We ran rev-vdW-DF2 on c-CH(O)CHCHCHCHCH/Rh(111) and found that its net adsorbate charge (Bader partitioning of the electron density) is -0.51 e, its Δφ on adsorption at 1.01 nm² per adsorbate is -0.82 eV and its harmonic ν_max of the adsorbate is 3029 cm^-1. We ran r2SCAN+rVV10 on N₂O adsorbed on the Mo(110)(2×1)-O surface with O in threefold hollows at 1/2 ML (molecularly adsorbed at 0.89 per nm²) (remark: at best metastable, as a reacted form is lower in r2SCAN+rVV10) and found that its Bader net charge on the adsorbed molecule or its fragments is -1.34 e and its change in work function on adsorption (ΔΦ) is 0.44 eV. When BCl₃ on an initially clean (111) surface of Cu₂O (molecularly adsorbed at 0.81 per nm²) is calculated with r2SCAN+rVV10 (remark: the surface is metastable, as it has a lower form), the Bader net charge on the adsorbed molecule or its fragments is 0.20 e and the E_vac(after adsorption) − E_vac(before adsorption) is 0.14 eV. When SiH2(NHtBu)2 adsorbed on hydroxylated hexagonal La2O3(0001), with 10.0 OH per nm² (molecularly adsorbed at 0.83 per nm²) is calculated with r2SCAN+rVV10 (remark: one of several forms of this termination; the surface is metastable, as it has a lower form; a bond of the surface opens), the Bader net charge on the adsorbed molecule or its fragments is 0.08 e and the E_vac(after adsorption) − E_vac(before adsorption) is 0.45 eV. When SiCl adsorbed on Si/Ti-terminated C54-TiSi2(131) (axes a < b < c) is calculated with rev-vdW-DF2 (remark: some starts fell apart, so it may be short-lived), the net adsorbate charge (Bader partitioning of the electron density) is -0.42 e, the Δφ on adsorption at 1.11 nm² per adsorbate is 0.33 eV and the harmonic ν_max of the adsorbate is 519 cm^-1. When MnCp2 adsorbed on α-cristobalite SiO2(101) with 4.9 single silanols per nm² (molecularly adsorbed at 0.61 per nm²) is calculated with r2SCAN+rVV10, the Bader net charge on the adsorbed molecule or its fragments is 0.06 e, the E_vac(after adsorption) − E_vac(before adsorption) is -0.07 eV and the magnitude of the net Hirshfeld spin moment on the adsorbate is 4.92 μB. When SiH₄* on Si-terminated tetragonal MoSi₂(112) with O* preadsorbed at 7.3 nm⁻² (lateral cell area: 1.24 nm²) is calculated with rev-vdW-DF2 (remark: the surface itself rearranges; the layer rearranges into a lower form than its reference; the layer has a lower arrangement that the search missed; may include a further rebuilding of the surface), the net adsorbate charge (Bader partitioning of the electron density) is 0.03 e, the ΔΦ_ads is -0.28 eV and the harmonic ν_max of the adsorbate is 2203 cm^-1. We ran rev-vdW-DF2 on atomic H on B-precovered Ir(111) (21.3 B/nm²) (lateral cell area: 1.03 nm²) (remark: the surface itself rearranges; the search may have missed a lower arrangement of the layer) and found that its net adsorbate charge (Bader partitioning of the electron density) is -0.52 e, its ΔΦ_ads is 0.05 eV and its harmonic ν_max of the adsorbate is 2502 cm^-1. When Ru(hfac)(CO)2 adsorbed on Ru(0001) (hfac: hexafluoroacetylacetonate) is calculated with rev-vdW-DF2, the net adsorbate charge (Bader partitioning of the electron density) is -1.42 e, the Δφ on adsorption at 1.59 nm² per adsorbate is 0.37 eV and the harmonic ν_max of the adsorbate is 3050 cm^-1. We ran rev-vdW-DF2 on the Cu(P(CH₃)₃) surface species on the (111) facet of Cu and found that its net adsorbate charge (Bader partitioning of the electron density) is 0.31 e, its Δφ on adsorption at 0.9 nm² per adsorbate is -1.71 eV and its harmonic ν_max of the adsorbate is 3040 cm^-1. When CH₃CH₂CH₂CH adsorbed on the Al/Rh termination of RhAl(110) is calculated with rev-vdW-DF2, the net adsorbate charge (Bader partitioning of the electron density) is -0.54 e, the Δφ on adsorption at 1.01 nm² per adsorbate is -0.43 eV and the harmonic ν_max of the adsorbate is 3006 cm^-1. We ran r2SCAN+rVV10 on NH3 adsorbed on Si(111), with one H on each top Si atom (coverage 0.87 per nm², intact) and found that its Bader net charge on the adsorbed molecule or its fragments is 0.01 e and its E_vac(after adsorption) − E_vac(before adsorption) is -0.45 eV.